Simulation summary

cubic ruthenium tetroxide in No. 217 by r²SCAN => magnetization M 0.00 μB/atom
triclinic Mg22SnTe24 in No. 1 by r²SCAN+rVV10 => magnetization M 0.00 μB/atom
rhombohedral Sc2ZrN2 in No. 166 by r²SCAN+rVV10 => magnetization M 0.00 μB/atom
trigonal Na2CuN in No. 164 by r²SCAN => magnetization M 0.00 μB/atom
cubic NdNi4In in No. 216 by r²SCAN (remark: 4f moments left out) => magnetization M 0.00 μB/atom
rhombohedral La6UO12 in No. 148 by r²SCAN => magnetization M 0.00 μB/atom
melonite (nickel ditelluride) by r²SCAN => magnetization M 0.00 μB/atom
tetragonal HgInAlTe4 in No. 82 by HSE => magnetization M 0.00 μB/atom